## Pb3TeZr5 [P6_3/mcm], Ta_Zr (8-fold site), 1 in 20
r²SCAN results
substitution energy: 1.65 eV